Simulation summary

[DFT (r2SCAN)] In₂Ni₃Mg (space group No. 191): elastic modulus c11 = 164 GPa, elastic modulus c12 = 81.3 GPa, elastic modulus c13 = 62.4 GPa, elastic modulus c33 = 236 GPa, elastic modulus c44 = 43.4 GPa
[DFT (r2SCAN)] Pt₇Hf (space group No. 139): elastic modulus c11 = 315 GPa, elastic modulus c12 = 232 GPa, elastic modulus c13 = 211 GPa, elastic modulus c33 = 332 GPa, elastic modulus c44 = 99.1 GPa, elastic modulus c66 = 114 GPa